DFT results

- HF adsorbate on a clean TiSi₂(001) substrate (C54 phase), coverage 0.64 per nm², intact: rev-vdW-DF2 (remark: the thin slab distorts; the surface is metastable, as it has a lower form) shortest bond from adsorbate F to surface Ti 2.22 Å
- atomic F adsorbed on TiN(111), with a full layer of O in the places of the next N, coverage 1.08 per nm²: RPBE (remark: an idealized termination; a bond of the surface opens) shortest bond from adsorbate F to surface Ti 1.78 Å